Compound  Symmetry  System  Theory  Remark  Result
zinc-blende InP  F-43m  Sb on In's site, charge +2, atom: In with 4 P at 2.54 to 2.63 Å, 4.2 Å from the defect  r2SCAN ΔSCF  such values missed their lab check, which had only other elements; one k-point can split like atoms by about 0.3 eV  core-level In 3d binding-energy shift (relative to the perfect crystal) 0.55 eV; initial-state part of the In 3d shift (relative to the perfect crystal) 0.56 eV; final-state (screening) part of the In 3d shift (relative to the perfect crystal) -0.01 eV
amorphous InGaZnO4  -  In atom (neighbours O at 2.09, 2.17, 2.19, 2.20 and 2.20 Å; nearest metal Zn at 2.89 Å; 2.5 Å from the defect) at an O vacancy (charge +2; the missing O was bonded to 2 In and 1 Ga; nearest metals Ga at 2.4 Å, In at 2.5 Å, In at 2.5 Å, Ga at 3.0 Å and Zn at 3.1 Å)  r2SCAN ΔSCF  not checked against measurements; a learned potential made the glass; without the cell's charged background, about 0.2 eV higher per unit of positive charge  core-level In 3d binding-energy shift (relative to its element's mean in the defect-free film) 0.43 eV
bixbyite diindium trioxide  #206  Li-on-In substitution (Li_In), charge 0, on the In site with 6 O at 2.13 to 2.23 Å, atom: In with 5 O at 2.09 to 2.21 Å, 3.4 Å from the defect  PBEsol ΔSCF on r2SCAN geometries  such values missed their lab check, which had only other elements  core-level In 3d binding-energy shift (relative to the same site in the perfect crystal) 0.14 eV; core-level In 3d binding-energy shift (relative to the mean over In's sites in the perfect crystal) 0.15 eV
a-In–Ga–Zn–O with cation ratio In:Ga:Zn = 2:1:1  -  In atom (with a share of the trapped electrons; neighbours O at 2.09, 2.20, 2.21 and 2.30 Å; nearest metal In at 2.90 Å; 2.8 Å from the defect) at an O vacancy holding one H (charge -1; as H on metal; the missing O was bonded to 3 In and 1 Zn; nearest metals Zn at 1.9 Å, In at 2.2 Å, In at 2.2 Å, In at 2.8 Å and Zn at 3.5 Å)  HSE06 ΔSCF on r2SCAN geometries  not checked against measurements; a learned potential made the glass; it may ionize in a larger cell; metals trap two of the electrons, and in HSE06 such forms are almost never as stable as charge +1; without the cell's charged background, about 0.2 eV higher per unit of positive charge  core-level In 3d binding-energy shift (relative to its element's mean in the defect-free film) -0.17 eV
cation-terminated In0.5Ga0.5As(001)/Al2O3 heterostructure  -  In atom (bonded to 3 O at 2.09 to 2.35 Å and 2 As at 2.66 to 2.84 Å; 0.2 Å into the In0.5Ga0.5As from the interface) in a stack  PBEsol ΔSCF on HSE06 geometries  atoms' shifts narrowly missed their lab check; one small model of the interface; the alloy is an ordered stand-in  core-level In 3d binding-energy shift (relative to the mean line inside the In0.5Ga0.5As) 0.22 eV; initial-state part of the In 3d shift (relative to the mean line inside the In0.5Ga0.5As) -0.15 eV; final-state (screening) part of the In 3d shift (relative to the mean line inside the In0.5Ga0.5As) 0.37 eV